CaS(100)/CsICl2(12-32) interface, lattice match 2 / r2SCAN+rVV10 / work of separation 0.196 J/m² / shortest distance across 2.86 Å / interface dipole 0.831 eV